{"formula": "FeN", "sg": "F-43m", "xc": "r2SCAN", "density [g/cm³]": 5.30, "ΔE vs. competing phases [meV/atom]": -106, "cohesive energy Ec [eV/atom]": 4.88}
{"formula": "LiMnVF6", "sg": "P321", "xc": "r2SCAN+U", "density [g/cm³]": 3.70, "ΔE vs. competing phases [meV/atom]": -13, "lab value": "density 3.705 g/cm³ (trigonal, LiMnGaF6 type, X-ray density)"}
{"formula": "Mg3Nb6O11", "sg": "P-3m1", "xc": "r2SCAN", "density [g/cm³]": 5.66, "ΔE vs. competing phases [meV/atom]": -18, "cohesive energy Ec [eV/atom]": 6.43}
{"formula": "MgCu2-type SrPt2", "xc": "r2SCAN", "density [g/cm³]": 13.27, "ΔE vs. competing phases [meV/atom]": -74, "cohesive energy Ec [eV/atom]": 5.33, "total DOS at the Fermi energy [per eV per atom]": 0.67, "lab value": "density 13.65 g/cm³ (Cu2Mg type (C15))"}
{"formula": "MnFe3Al4", "sg": "P4/mmm", "xc": "r2SCAN", "density [g/cm³]": 5.26, "ΔE vs. competing phases [meV/atom]": 6, "cohesive energy Ec [eV/atom]": 4.21, "total DOS at the Fermi energy [per eV per atom]": 0.40}
{"formula": "Zr4N", "sg": "Cmce", "xc": "r2SCAN", "density [g/cm³]": 6.44, "ΔE vs. competing phases [meV/atom]": -2, "cohesive energy Ec [eV/atom]": 6.34, "total DOS at the Fermi energy [per eV per atom]": 0.55}
{"formula": "PrScSi", "sg": "I4/mmm", "xc": "r2SCAN", "density [g/cm³]": 4.76, "ΔE vs. competing phases [meV/atom]": -31, "total DOS at the Fermi energy [per eV per atom]": 0.51}
{"formula": "Ge3Te4", "sg": "Fd-3m", "xc": "r2SCAN", "density [g/cm³]": 5.61, "ΔE vs. competing phases [meV/atom]": 115, "cohesive energy Ec [eV/atom]": 2.90, "total DOS at the Fermi energy [per eV per atom]": 0.30}
{"formula": "AgBSe2", "sg": "Cc", "xc": "r2SCAN+rVV10", "density [g/cm³]": 6.13, "ΔE vs. competing phases [meV/atom]": 45, "cohesive energy Ec [eV/atom]": 3.85}
{"formula": "In2F3", "sg": "P21/c", "xc": "r2SCAN", "density [g/cm³]": 4.97, "ΔE vs. competing phases [meV/atom]": 81, "cohesive energy Ec [eV/atom]": 3.65}
{"formula": "PrAuIn", "sg": "P-62m", "xc": "r2SCAN", "density [g/cm³]": 10.13, "ΔE vs. competing phases [meV/atom]": -61, "total DOS at the Fermi energy [per eV per atom]": 0.48}
{"formula": "V5Mn4Ru", "sg": "P4/mmm", "case": "no spin", "xc": "r2SCAN", "density [g/cm³]": 7.98, "cohesive energy Ec [eV/atom]": 4.44, "total DOS at the Fermi energy [per eV per atom]": 0.449}